MoP in P-6m2, #187, interstitial B atom, ground-state configuration, B adjacent to 3 P and 6 Mo by r²SCAN -> shortest B-P distance 1.99 Å, shortest B-Mo distance 2.43 Å, distance of B from the nearest ideal P site 1.87 Å
low quartz (SiO$_{2}$), C–vacancy complex (C$_{\mathrm{O}}$–V$_{\mathrm{O}}$), net spin moment: 2 μB for charge 0, 1 μB for charge -1 by r²SCAN + one-dimensional multiphonon theory with HSE06 coupling (remark: the spin is unsure; a lower electronic state was found; from an extrapolated curve; other routes probably dominate; such values missed their lab check badly, and real capture can be far faster) -> direct multiphonon capture cross-section at 300 K (hole capture at charge -1) 2.2e-22 cm²
Nb$_{4}$N$_{3}$ in I4/mmm, #139, Re on the Nb site, lowest-energy inequivalent site, rich limits bounded by the elemental phases or spontaneous vacancy formation, competing compounds not considered by r²SCAN (remark: not checked against measurements) -> solution energy (Nb-rich, Re from bulk Re) 2.14 eV, solution energy (N-rich, Re from bulk Re) 0.51 eV
bare wurtzite ZnO(10-10), N atom (in C6H18N3Sn; bonded to 2 C and Sn, and to Zn of the surface; one of 2 alike) of the adsorbed product of the step Sn(NMe2)4 → Sn(NMe2)3* + NMe2*, coverage 0.75 per nm² by HSE06 ΔSCF on r²SCAN+rVV10 geometries (remark: its lab check passed, but had no case like this; the product may have lower forms) -> core-level N 1s binding energy (from the vacuum level of the adsorbate-free surface, calibrated to one measured line) 404.17 eV
CH$_{3}$CH$_{2}$I* → CH$_{2}$CH$_{2}$I* + H* on Rh(111) already carrying 5.0 × 10¹⁴ I adatoms/cm², slab area 1.01 × 10⁻¹⁴ cm² per cell by RPBE//rev-vdW-DF2 (remark: an adsorbed state may be short-lived) -> reverse activation barrier from the separately adsorbed products 0.45 eV
diamond cubic Si in Fd-3m, B on Si's site next to interstitial Si, net spin 0 μB at charge +1 and 1 μB at charge 0 by DD-r²SCAN + one-dimensional multiphonon theory with HSE06 coupling (remark: one charge is never the lowest (negative U); the carrier changes its orbital on the way; such values missed their lab check badly, and real capture can be far faster) -> direct multiphonon capture cross-section at 300 K (hole capture at charge 0) 2.8e-16 cm²
gaseous MnCp(CO)(CNMe), name: carbonyl(cyclopentadienyl)(methyl isocyanide)manganese by ωB97M-V//ωB97X-D3(BJ) (remark: the singlet is spin-contaminated, so the true gap may differ much; a ground state's spin is unsure) -> electronic energy of the singlet relative to the triplet 0.34 eV
Al in Fm-3m, cleavage through a sheet of interstitial N in the (111) plane, 3.63 N per nm² or 1 per 4 primitive cells of the plane, neutral cell, cut between atomic planes 2.30 Å apart, with N in the crystal before cleaving by r²SCAN (remark: estimated from the stress that remains) -> expansion normal to the sheet 0.31 Å